{"formula": "NaYO2", "sg": "No. 15", "case": "hole transport", "xc": "r2SCAN + SOC", "S at carrier concentration 1e+18 cm⁻³ and T = 900 K [μV K⁻¹]": 877, "S at carrier concentration 1e+19 cm⁻³ and T = 900 K [μV K⁻¹]": 679, "S at carrier concentration 1e+20 cm⁻³ and T = 900 K [μV K⁻¹]": 480, "S at carrier concentration 1e+21 cm⁻³ and T = 900 K [μV K⁻¹]": 284}
{"formula": "BaPd(PO4)2", "sg": "No. 12", "case": "free carriers (electrons)", "xc": "HSE06 + SOC", "S at carrier concentration 1e+18 cm⁻³ and T = 900 K [μV K⁻¹]": -781, "S at carrier concentration 1e+19 cm⁻³ and T = 900 K [μV K⁻¹]": -582, "S at carrier concentration 1e+20 cm⁻³ and T = 900 K [μV K⁻¹]": -384, "S at carrier concentration 1e+21 cm⁻³ and T = 900 K [μV K⁻¹]": -184}
{"formula": "Sr3Ga3SbSi2O14", "sg": "No. 150", "case": "hole transport", "xc": "r2SCAN + SOC", "remark": "The holes are so heavy that they may hop rather than move in bands, which the calculation assumes", "S at carrier concentration 1e+18 cm⁻³ and T = 900 K [μV K⁻¹]": 871, "S at carrier concentration 1e+19 cm⁻³ and T = 900 K [μV K⁻¹]": 673, "S at carrier concentration 1e+20 cm⁻³ and T = 900 K [μV K⁻¹]": 474, "S at carrier concentration 1e+21 cm⁻³ and T = 900 K [μV K⁻¹]": 276}
{"formula": "Na2AgSb", "sg": "Cmcm", "case": "electrons", "xc": "r2SCAN + SOC", "remark": "The undoped crystal's own electrons and holes change the coefficient by 10 μV/K or more up to 10¹⁸ per cm³ at 900 K, and the second set's often at heavier doping and lower temperature too. Those values hang on the gap, and on giving electrons and holes the same relaxation time. r2SCAN usually makes a gap too narrow. HSE06 gives these bands a gap of 0.99 eV", "S at carrier concentration 1e+18 cm⁻³ and T = 900 K [μV K⁻¹]": -477, "S at carrier concentration 1e+19 cm⁻³ and T = 900 K [μV K⁻¹]": -419, "S at carrier concentration 1e+20 cm⁻³ and T = 900 K [μV K⁻¹]": -233, "S at carrier concentration 1e+21 cm⁻³ and T = 900 K [μV K⁻¹]": -88}
{"formula": "downeyite (SeO2)", "case": "free carriers (electrons)", "xc": "HSE06 + SOC", "S at carrier concentration 1e+18 cm⁻³ and T = 900 K [μV K⁻¹]": -728, "S at carrier concentration 1e+19 cm⁻³ and T = 900 K [μV K⁻¹]": -530, "S at carrier concentration 1e+20 cm⁻³ and T = 900 K [μV K⁻¹]": -335, "S at carrier concentration 1e+21 cm⁻³ and T = 900 K [μV K⁻¹]": -160}
{"formula": "PrAgSn", "sg": "No. 186", "case": "free carriers (electrons)", "xc": "HSE", "S at carrier concentration 1e+18 cm⁻³ and T = 900 K [μV K⁻¹]": -27, "S at carrier concentration 1e+19 cm⁻³ and T = 900 K [μV K⁻¹]": -27, "S at carrier concentration 1e+20 cm⁻³ and T = 900 K [μV K⁻¹]": -32, "S at carrier concentration 1e+21 cm⁻³ and T = 900 K [μV K⁻¹]": -45}
{"formula": "Cs3OCl", "sg": "No. 62", "case": "free carriers (electrons)", "xc": "HSE06 + SOC", "S at carrier concentration 1e+18 cm⁻³ and T = 900 K [μV K⁻¹]": -512, "S at carrier concentration 1e+19 cm⁻³ and T = 900 K [μV K⁻¹]": -316, "S at carrier concentration 1e+20 cm⁻³ and T = 900 K [μV K⁻¹]": -137}
{"formula": "Be2Sn2AsP3", "sg": "C2", "case": "holes", "xc": "HSE06 + SOC", "S at carrier concentration 1e+18 cm⁻³ and T = 900 K [μV K⁻¹]": 612, "S at carrier concentration 1e+19 cm⁻³ and T = 900 K [μV K⁻¹]": 416, "S at carrier concentration 1e+20 cm⁻³ and T = 900 K [μV K⁻¹]": 237, "S at carrier concentration 1e+21 cm⁻³ and T = 900 K [μV K⁻¹]": 103}
{"formula": "AgCuCdSiSe4", "sg": "No. 82", "case": "free carriers (electrons)", "xc": "r2SCAN + SOC", "remark": "The undoped crystal's own electrons and holes change the coefficient by 10 μV/K or more up to 10¹⁸ per cm³ at 900 K, and the second set's often at heavier doping and lower temperature too. Those values hang on the gap, and on giving electrons and holes the same relaxation time. r2SCAN usually makes a gap too narrow. HSE06 gives these bands a gap of 1.32 eV", "S at carrier concentration 1e+18 cm⁻³ and T = 900 K [μV K⁻¹]": -300, "S at carrier concentration 1e+19 cm⁻³ and T = 900 K [μV K⁻¹]": -189, "S at carrier concentration 1e+20 cm⁻³ and T = 900 K [μV K⁻¹]": -76}
{"formula": "Ba3P4O13", "sg": "No. 2", "case": "hole transport", "xc": "r2SCAN + SOC", "remark": "The holes are so heavy that they may hop rather than move in bands, which the calculation assumes", "S at carrier concentration 1e+18 cm⁻³ and T = 900 K [μV K⁻¹]": 814, "S at carrier concentration 1e+19 cm⁻³ and T = 900 K [μV K⁻¹]": 616, "S at carrier concentration 1e+20 cm⁻³ and T = 900 K [μV K⁻¹]": 418, "S at carrier concentration 1e+21 cm⁻³ and T = 900 K [μV K⁻¹]": 221}
{"formula": "La4O4Se3", "sg": "No. 38", "case": "free carriers (electrons)", "xc": "r2SCAN + SOC", "S at carrier concentration 1e+18 cm⁻³ and T = 900 K [μV K⁻¹]": -659, "S at carrier concentration 1e+19 cm⁻³ and T = 900 K [μV K⁻¹]": -461, "S at carrier concentration 1e+20 cm⁻³ and T = 900 K [μV K⁻¹]": -269, "S at carrier concentration 1e+21 cm⁻³ and T = 900 K [μV K⁻¹]": -96}
{"formula": "AgPS", "sg": "No. 62", "case": "free carriers (electrons)", "xc": "HSE06 + SOC", "S at carrier concentration 1e+18 cm⁻³ and T = 900 K [μV K⁻¹]": -487, "S at carrier concentration 1e+19 cm⁻³ and T = 900 K [μV K⁻¹]": -480, "S at carrier concentration 1e+20 cm⁻³ and T = 900 K [μV K⁻¹]": -285, "S at carrier concentration 1e+21 cm⁻³ and T = 900 K [μV K⁻¹]": -91}